{"formula": "monoclinic HfO2", "sg": "P21/c", "case": "Lu on Hf's site next to Ti on Hf's site, charge +2, spin 3/2, about C1 symmetry", "xc": "DD-PBE0 on HSE06 geometries", "total hafnium spin population [electrons]": -0.08, "total lutetium spin population [electrons]": 0.00, "total oxygen spin population [electrons]": 3.14, "total titanium spin population [electrons]": -0.06}